Calculated properties

| Compound | Space group | System | Method | Remark | Result |
|---|---|---|---|---|---|
| Rh₅Cu | C2/m, #12 | - | BLYP | - | average DOS within approximately ±0.2 eV of the Fermi level 1.593 states/eV per atom |
| Cr3Fe3GeAs2 | P-62m | (10-10) surface, 15.3 Å film | HISS | - | net spin moment 2.01 μB/atom |
| Sc2C | P-3m1 | N substituting for C, 1 in 9 | PET-OMat-S (machine-learned potential) | - | ΔE_sub -2.53 eV |
| In5AlN5As | P1 | - | mBEEF | - | average DOS within approximately ±0.4 eV of the Fermi level 0.063 states/eV per atom |
| MoP2 | Cmc21 | Ag substituting for Mo, 8.33% Ag | v2-sregTM | - | average DOS within approximately ±0.4 eV of the Fermi level 0.232 states/eV per atom |
| CuInSiSe₄ | I4̄, #82 | substitutional Ga on the Si site (Ga_{Si}), 1/5 substitution | PBEsol | - | calculated largest energy gap near the Fermi level 1.001 eV; calculated HOMO-LUMO gap 0.000 eV |
| Sc₄Rh₂PdZn | R3̄m, #166 | neutral Rh-on-Pd antisite defect (Rh_{Pd}), calculated in a cell of 32 atoms | rev-vdW-DF2 | - | average DOS within approximately ±0.4 eV of the Fermi level 0.597 states/eV per atom |
| LiB₆C | Amm2, #38 | substitutional Mg on the Li site (Mg_{Li}), 1/8 substitution | LDA | doubtful: it includes the strain energy of another functional's geometry | ΔE_sub 1.51 eV |